Computed values

monoclinic Sn6As3I2Cl (space group C2/m); DFT-r2SCAN; electronic DOS in a window of about ±0.4 eV centered on the Fermi energy: 0.094 states/eV per atom
CuTe2 (space group Pa-3), Co substituting for Cu, 1 in 8; DFT-PBEsol; electronic DOS in a window of about ±0.4 eV centered on the Fermi energy: 0.579 states/eV per atom
Re2MoO9 (space group Cmmm), N substituting for O (site 3 of 4), 1 in 18; WC; electronic DOS in a window of about ±0.4 eV centered on the Fermi energy: 0.248 states/eV per atom
trigonal HfTi2N3 (space group P-3m1), point defect Se_{N} (next to 3 Hf and 3 Ti), 8.33% Se; DFT-PBEsol; electronic DOS in a window of about ±0.4 eV centered on the Fermi energy: 0.409 states/eV per atom
rocksalt NiO, point defect Cu_{Ni}, 6.25% Cu; DFT-PBE (remark: not the ground state; doubtful); electronic DOS in a window of about ±0.4 eV centered on the Fermi energy: 0.580 states/eV per atom; net magnetic moment of the simulation cell (spin only): 25.76 μB; maximum local spin moment: 1.459 μB
MnCoB2 (space group Pmc21); DFT-PBEsol; electronic DOS in a window of about ±0.4 eV centered on the Fermi energy: 0.668 states/eV per atom; spin polarization around the Fermi energy: -33.58 %; maximum local spin moment: 1.491 μB; mixing enthalpy with respect to Pnma CoB and Pnma MnB: 53.97 meV per atom
orthorhombic Ti4Si3Ge (space group Fmmm); DFT-PBEsol; electronic DOS in a window of about ±0.4 eV centered on the Fermi energy: 0.611 states/eV per atom
trigonal TiSnS2Te2 (space group P3m1); r2SCAN+D3(BJ); electronic DOS in a window of about ±0.4 eV centered on the Fermi energy: 0.340 states/eV per atom
orthorhombic WMoGe2Si2 (space group Amm2); DFT-PBEsol; electronic DOS in a window of about ±0.4 eV centered on the Fermi energy: 0.185 states/eV per atom
rhombohedral Ti3HfCN3 (space group R3m); PW91; electronic DOS in a window of about ±0.4 eV centered on the Fermi energy: 0.361 states/eV per atom
tetragonal LaTe (space group I4/mmm); DFT-r2SCAN; electronic DOS in a window of about ±0.4 eV centered on the Fermi energy: 0.663 states/eV per atom
monoclinic Hf5C2N3 (space group C2/m), point defect O_{C}, 1 in 6; DFT-r2SCAN; electronic DOS in a window of about ±0.4 eV centered on the Fermi energy: 0.236 states/eV per atom